| crystal | space group | method | result |
|---|---|---|---|
| CuPtF6 | P-1 | r2SCAN shifted to the HSE06 gap | long-wavelength index of refraction 1.80; high-frequency dielectric constant 3.23; refractive index at 589 nm 1.84; birefringence in the long-wavelength limit 0.050; 589 nm birefringence 0.059; Abbe's number 22 |
| Rb₂VCl₆ | Immm, No. 71 | r2SCAN+U+rVV10 shifted to the HSE06 gap | long-wavelength index of refraction 1.90; high-frequency dielectric constant 3.60; refractive index at 589 nm 2.00; birefringence in the long-wavelength limit 0.054; 589 nm birefringence 0.074; lowest photon energy with direct absorption coefficient α_dir ≥ 1 μm⁻¹ 2.70 eV |
| KTlGeSe₃ | C2/m, No. 12 | r2SCAN+rVV10 shifted to the HSE06 gap | long-wavelength index of refraction 2.54; high-frequency dielectric constant 6.47; refractive index at 589 nm 2.91; birefringence in the long-wavelength limit 0.194; 589 nm birefringence 0.251; lowest photon energy with direct absorption coefficient α_dir ≥ 1 μm⁻¹ 2.27 eV |
| NaNiIrO₄ | Imma, No. 74 | r2SCAN+U shifted to the HSE06 gap | long-wavelength index of refraction 2.73; high-frequency dielectric constant 7.47; refractive index at 589 nm 2.32; birefringence in the long-wavelength limit 0.780; 589 nm birefringence 0.816; lowest photon energy with direct absorption coefficient α_dir ≥ 1 μm⁻¹ 0.99 eV |
| NpCl6 | R-3 | r2SCAN+rVV10 shifted to the HSE06 gap | long-wavelength index of refraction 2.14; high-frequency dielectric constant 4.56; refractive index at 589 nm 2.38; birefringence in the long-wavelength limit 0.013; 589 nm birefringence 0.014; lowest photon energy with direct absorption coefficient α_dir ≥ 1 μm⁻¹ 2.71 eV |
| Sr₂AuBi | Fm3̄m, No. 225 | r2SCAN+rVV10 shifted to the HSE06 gap | long-wavelength index of refraction 4.90; high-frequency dielectric constant 24.0; refractive index at 589 nm 3.85; lowest photon energy with direct absorption coefficient α_dir ≥ 1 μm⁻¹ 0.85 eV; computed absorption edge offset above Eg 0.21 eV; lowest photon energy with direct absorption coefficient α_dir ≥ 10 μm⁻¹ 0.98 eV |
| PrP₃O₉·3H₂O | P6̄, No. 174 | r2SCAN shifted to the HSE06 gap | long-wavelength index of refraction 1.58; high-frequency dielectric constant 2.48; refractive index at 589 nm 1.59; birefringence in the long-wavelength limit 0.051; 589 nm birefringence 0.053; Abbe's number 79 |
| CoGeOS | P2₁/m, No. 11 | r2SCAN+rVV10 shifted to the HSE06 gap | long-wavelength index of refraction 3.02; high-frequency dielectric constant 9.12; refractive index at 589 nm 2.68; birefringence in the long-wavelength limit 0.658; 589 nm birefringence 0.391; lowest photon energy with direct absorption coefficient α_dir ≥ 1 μm⁻¹ 1.25 eV |
| BaCuBr₄ | I4̄m2, No. 119 | r2SCAN+rVV10 shifted to the HSE06 gap | long-wavelength index of refraction 1.91; high-frequency dielectric constant 3.67; refractive index at 589 nm 2.44; birefringence in the long-wavelength limit 0.349; 589 nm birefringence 1.032; lowest photon energy with direct absorption coefficient α_dir ≥ 1 μm⁻¹ 2.22 eV |
| KMgNpTe3 | P21/m | r2SCAN+rVV10 shifted to the HSE06 gap | long-wavelength index of refraction 2.41; high-frequency dielectric constant 5.79; refractive index at 589 nm 2.79; birefringence in the long-wavelength limit 0.175; 589 nm birefringence 0.408; lowest photon energy with direct absorption coefficient α_dir ≥ 1 μm⁻¹ 2.11 eV |
| C₇H₇Cl₂NO₂S | P1̄, No. 2 | r2SCAN+rVV10 shifted to the HSE06 gap | long-wavelength index of refraction 1.78; high-frequency dielectric constant 3.17; refractive index at 589 nm 1.82; birefringence in the long-wavelength limit 0.382; 589 nm birefringence 0.430; Abbe's number 25 |
| Cu₂HgSiSe₄ | I4̄2m, No. 121 | r2SCAN shifted to the HSE06 gap | long-wavelength index of refraction 3.07; high-frequency dielectric constant 9.45; refractive index at 589 nm 3.29; birefringence in the long-wavelength limit 0.048; 589 nm birefringence 0.063; lowest photon energy with direct absorption coefficient α_dir ≥ 1 μm⁻¹ 0.95 eV |
| ZnGa₂Br₈ | C2/m, No. 12 | r2SCAN+rVV10 shifted to the HSE06 gap | long-wavelength index of refraction 1.91; high-frequency dielectric constant 3.65; refractive index at 589 nm 1.96; birefringence in the long-wavelength limit 0.082; 589 nm birefringence 0.091; Abbe's number 26 |
| ZnMn₂F₆ | Pnnm, No. 58 | r2SCAN+U shifted to the HSE06 gap | long-wavelength index of refraction 1.48; high-frequency dielectric constant 2.19; refractive index at 589 nm 1.49; birefringence in the long-wavelength limit 0.029; 589 nm birefringence 0.030; Abbe's number 70 |
| Na₅Co₃F₁₄ | P2₁/c, No. 14 | r2SCAN+U shifted to the HSE06 gap | long-wavelength index of refraction 1.50; high-frequency dielectric constant 2.24; refractive index at 589 nm 1.52; birefringence in the long-wavelength limit 0.053; 589 nm birefringence 0.061; Abbe's number 29 |
| Rb₂HgPo | Fm3̄m, No. 225 | r2SCAN+rVV10 shifted to the HSE06 gap | long-wavelength index of refraction 2.53; high-frequency dielectric constant 6.42; refractive index at 589 nm 3.17; lowest photon energy with direct absorption coefficient α_dir ≥ 1 μm⁻¹ 2.40 eV; computed absorption edge offset above Eg 0.11 eV; lowest photon energy with direct absorption coefficient α_dir ≥ 10 μm⁻¹ 2.53 eV |
| Ba₃Pa₂As₂O₅ | I4/mmm, No. 139 | r2SCAN shifted to the HSE06 gap + spin-orbit coupling | long-wavelength index of refraction 2.47; high-frequency dielectric constant 6.11; refractive index at 589 nm 2.88; birefringence in the long-wavelength limit 0.247; 589 nm birefringence 0.401; lowest photon energy with direct absorption coefficient α_dir ≥ 1 μm⁻¹ 1.86 eV |
| SrMg2Bi2 | P-3m1 | r2SCAN shifted to the HSE06 gap + spin-orbit coupling | long-wavelength index of refraction 3.40; high-frequency dielectric constant 11.6; refractive index at 589 nm 4.09; birefringence in the long-wavelength limit 0.040; 589 nm birefringence 0.177; lowest photon energy with direct absorption coefficient α_dir ≥ 1 μm⁻¹ 0.83 eV |
| TiBrCl₂ | Amm2, No. 38 | r2SCAN+U+rVV10 shifted to the HSE06 gap | long-wavelength index of refraction 1.99; high-frequency dielectric constant 3.97; refractive index at 589 nm 2.08; birefringence in the long-wavelength limit 0.203; 589 nm birefringence 0.250; lowest photon energy with direct absorption coefficient α_dir ≥ 1 μm⁻¹ 3.71 eV |
| SrAlH₄I | C2/m, No. 12 | r2SCAN shifted to the HSE06 gap | long-wavelength index of refraction 1.88; high-frequency dielectric constant 3.55; refractive index at 589 nm 1.94; birefringence in the long-wavelength limit 0.020; 589 nm birefringence 0.025; Abbe's number 24 |
| Rb2Ag3Cl5 | C2/m | r2SCAN+rVV10 shifted to the HSE06 gap | long-wavelength index of refraction 1.82; high-frequency dielectric constant 3.31; refractive index at 589 nm 1.86; birefringence in the long-wavelength limit 0.015; 589 nm birefringence 0.017; Abbe's number 31 |
| EuSn2I6 | R-3m | r2SCAN+rVV10 shifted to the HSE06 gap | long-wavelength index of refraction 2.23; high-frequency dielectric constant 4.99; refractive index at 589 nm 2.35; birefringence in the long-wavelength limit 0.070; 589 nm birefringence 0.096; lowest photon energy with direct absorption coefficient α_dir ≥ 1 μm⁻¹ 2.68 eV |
| Tl₃AgMg₂F₉ | C2/m, No. 12 | r2SCAN shifted to the HSE06 gap | long-wavelength index of refraction 1.84; high-frequency dielectric constant 3.40; refractive index at 589 nm 1.83; birefringence in the long-wavelength limit 0.126; 589 nm birefringence 0.023; lowest photon energy with direct absorption coefficient α_dir ≥ 1 μm⁻¹ 1.49 eV |
| Bi₁₄MoO₂₄ | P1, No. 1 | r2SCAN shifted to the HSE06 gap + spin-orbit coupling | long-wavelength index of refraction 2.32; high-frequency dielectric constant 5.40; refractive index at 589 nm 2.44; birefringence in the long-wavelength limit 0.017; 589 nm birefringence 0.020; Abbe's number 15 |